Computed values

With PET-OMat-S (machine-learned potential), we obtain for Sr3PBi (P-6m2) a formation energy from the elements of -0.8 eV atom⁻¹.
Calculations on C15 CaIr₂ (Fd-3m, no. 227) with PBE (remark: doubtful: it includes the strain energy of another functional's geometry) yield a formation energy from the elements of -0.4 eV atom⁻¹.
Calculations on ScIrAs (P-62m) with LDA yield a formation energy from the elements of -1.0 eV atom⁻¹.
With PBE, we obtain for Cr₃Mn₃Bi₂ (P-6m2, no. 187) a formation energy from the elements of 0.5 eV atom⁻¹.
Calculations on PdNiSi₂ (Pmc2₁, no. 26) with PBE yield a formation energy from the elements of -0.5 eV atom⁻¹.
With LDA, we obtain for Mo₄S₃Se₂Te₃ (P3m1, no. 156) (remark: doubtful: it includes the strain energy of another functional's geometry) a formation energy from the elements of -0.6 eV atom⁻¹.
With PBE, we obtain for Mo₂Ru₂CAs₃ (P3m1, no. 156) a formation energy from the elements of 0.1 eV atom⁻¹.
Calculations on La9Y2Fe4In9 (Cmmm) with PBE yield a formation energy from the elements of -0.3 eV atom⁻¹.
Calculations on Ag₆SiWO₈ (R3, no. 146) with PBE yield a formation energy from the elements of -1.1 eV atom⁻¹.
With PBE+D3, we obtain for BaGeO₃ (R32, no. 155) (remark: doubtful: it includes the strain energy of another functional's geometry) a formation energy from the elements of -1.9 eV atom⁻¹.
Calculations on B20 AuBe with PET-MAD-S 1.6 (machine-learned potential) yield a formation energy from the elements of -0.1 eV atom⁻¹.
Calculations on Pt₇Cu (Fm-3m, no. 225) with PBE yield a formation energy from the elements of -0.1 eV atom⁻¹.
With PET-OMat-S (machine-learned potential), we obtain for Ga₃AsSb₂ (I-4m2, no. 119) a formation energy from the elements of -0.2 eV atom⁻¹.
With LDA, we obtain for Ir₂Si (P6₃/mmc, no. 194) (remark: doubtful: it includes the strain energy of another functional's geometry) a formation energy from the elements of -0.3 eV atom⁻¹.
With SCAN, we obtain for ordered InP₀.₅Sb₀.₅ (P3m1, no. 156) (remark: doubtful: it includes the strain energy of another functional's geometry) a formation energy from the elements of -0.2 eV atom⁻¹.
Calculations on W₂Ru₂GeSi₇ (Pm, no. 6) with PBE yield a formation energy from the elements of -0.3 eV atom⁻¹.